Simulation summary

hexagonal beryllium (P63/mmc), tensile loading in the [0001] direction, uniaxial stress state
functional: DFT-r2SCAN
d(Be–Be) (most elongated Be–Be bond, tensile strain ε = 0%): 2.212 Å
d(Be–Be) (most elongated Be–Be bond, tensile strain ε = 1%): 2.227 Å
d(Be–Be) (most elongated Be–Be bond, tensile strain ε = 2.5%): 2.248 Å
d(Be–Be) (most elongated Be–Be bond, tensile strain ε = 5%): 2.285 Å
d(Be–Be) (most elongated Be–Be bond, tensile strain ε = 7.5%): 2.320 Å
d(Be–Be) (most elongated Be–Be bond, tensile strain ε = 10%): 2.355 Å